Simulation summary

At the harmonic transition-state theory on r2SCAN+rVV10//rev-vdW-DF2 level, the reaction H2O* + I* → HI* + OH* on Mo(111) (remark: the same calculation in rev-vdW-DF2 missed its lab check on barriers) shows a log10(kf/s⁻¹) at 200 °C, per site at unit coverages of -4.5, a log10(kf/s⁻¹) at 300 °C, per site at unit coverages of -1.6, a log10(kf/s⁻¹) at 400 °C, per site at unit coverages of 0.4 and a log₁₀(k_−1/s⁻¹), reverse step, per site with θ = 1 for each reacting adsorbate, T = 300 °C of 10.8. At the ωB97X-D3(BJ) level, gaseous NHF2 (name: difluoroamine) shows a Hirshfeld charge of the nitrogen atom of 0.01 e, a Hirshfeld charge of the hydrogen atom of 0.15 e and a Hirshfeld charge on each F atom of -0.08 e. According to ωB97M-V//PBE0-D3(BJ), the gas-phase reaction SbH2(NiPr2) → SbH3 + iPrN=CMe2 (remark: not checked against measurements) has a one-step activation enthalpy at 298 K of 257.8 kJ mol⁻¹, a ΔG^‡ for one step at 298 K, 1 bar of 260 kJ mol⁻¹, a ΔG^‡ for one step at 500 K, 1 bar of 260 kJ mol⁻¹ and a ΔG^‡ for one step at 700 K, 1 bar of 260 kJ mol⁻¹. According to LAK + defect scattering theory, an O interstitial (Oᵢ) in tantalum disilicide (P6₂22) (remark: not checked against measurements) has a Δρ0,avg/c in the dilute limit of 38.5 μΩ cm per at.%. At the r2SCAN level, a Zn atom (neighbours O at 1.88, 2.02 and 2.22 Å; H at 1.60 Å; nearest metal Zn at 2.92 Å; 1.6 Å from the defect) at interstitial H (charge -1; as H on metal; nearest metals Zn at 1.6 Å, Zn at 2.6 Å, Ga at 2.7 Å, Zn at 3.1 Å and In at 3.1 Å) in InGaZnO₄ in a low-density amorphous state at 5.24 g/cm³ (remark: not checked against measurements; a learned potential made the glass; usually not the lowest form at this charge; without the cell's charged background, about 0.2 eV higher per unit of positive charge; with the core hole its sign may differ) shows a ΔEB(Zn 1s, initial state) with respect to the pristine-film Zn average of 0.03 eV and a Zn 1s binding energy shift in the initial-state approximation, relative to the same atom without the defect of -0.12 eV. According to harmonic transition-state theory on optB88-vdW//rev-vdW-DF2, the reaction C2H6* → 2 CH3* on Si-terminated ZrSi2(021) (axes c < a < b) (remark: the same calculation in rev-vdW-DF2 missed its lab check on barriers) has a log10(kf/s⁻¹) at 200 °C of -9.8, a log10(kf/s⁻¹) at 300 °C of -5.9, a log10(kf/s⁻¹) at 400 °C of -3.2, a log₁₀(k_−1/s⁻¹), reverse step, per site with θ = 1 for each reacting adsorbate, T = 300 °C of -14.8 and a reactive sticking coefficient at 300 °C (log10) of -17.6. At the r2SCAN level, an O atom (bonded to 4 In; 3.99 Å from the defect) at interstitial H (charge -1; as H on metal; nearest metals In at 1.9 Å, In at 2.3 Å, In at 2.7 Å, In at 3.2 Å and Ga at 3.4 Å) in amorphous ternary oxide containing indium and gallium in a mole ratio of 1 to 1 (remark: such values missed their lab check; a learned potential made the glass; usually not the lowest form at this charge) shows a ¹⁷O NMR quadrupolar coupling parameter C_Q of -2.30 MHz and an electric field gradient asymmetry parameter of 0.59. At the transition-state theory on r2SCAN+rVV10 level, the reaction [C8H11O2Si]* + Ru(tmm)(CO)3 → [C8H11O2Si]Ru(tmm)(CO)2* + CO (Ru(tmm)(CO)3 = tricarbonyl(trimethylenemethane)ruthenium) at a full inhibitor layer of trimethoxy(phenyl)silane (bound by SiPh(OMe)3 + H* → SiC8H11O2* + CH4O; 2.1 per nm²), less one molecule per cell, on amorphous SiO₂ with 4.1 OH per 100 Å² of surface (1.45 nm² slab cell, gas phase at 10 Pa) (remark: not checked against measurements; an unconfirmed saddle; one patch of a glass that a learned potential made; the reference layer relaxed to a lower form; the separated products may be too high; the slab has a lower form; with estimated vibrations) shows a common logarithm of the net per-site reaction rate in s⁻¹ at 150 °C, competition from other reactions ignored of -21.6, a common logarithm of the net per-site reaction rate in s⁻¹ at 250 °C, competition from other reactions ignored of -17.8 and a common logarithm of the net per-site reaction rate in s⁻¹ at 350 °C, competition from other reactions ignored of -15.2. According to r2SCAN+rVV10, a surface Si atom (bonded to 4 N; 2.7 Å below the surface's top heavy atom; one of 9 alike) of β-Si3N4(0001) with 6.0 F and 6.0 NH per nm² has a Si-N bond length (min) of 1.71 Å and a max. Si-N bond distance of 1.74 Å. According to ωB97M-V//ωB97X-D3(BJ), gaseous MoO2Br⁻ (anion of: bromodioxomolybdenum) (remark: a ground state's spin is unsure) has a GS spin multiplicity of 3. At the r2SCAN+rVV10 level, the reaction C (second layer) + Si (top layer) → C (top layer) + Si (second layer) (direct exchange between the top two layers; the two bonded atoms swap places directly, with no adatom or vacancy to help) on H-terminated Si(001)-(2×1) under +3.0% in-plane strain (A = 2.51 nm² per surface cell) (remark: a structure isn't fully relaxed; its electronic state is in doubt) shows a change in activation barrier due to zero-point energy of -0.04 eV. At the PBEsol + Landauer transport level, the fluorite CoSi₂ Σ11 (113)[11̄0] symmetric tilt boundary with Mg replacing Si (GB solute coverage = 1.07 atoms nm⁻²) (remark: the same calculation in r2SCAN missed its lab check on pure metals' clean boundaries; may not be converged) shows an excess specific resistance relative to the clean boundary of -0.31 fΩ m², an ASR (area-specific resistance) of 1.57 fΩ m², an average reflection probability R of 56.0 % and an area-normalized Landauer conductance of 0.3571 ×10¹⁵ S/m².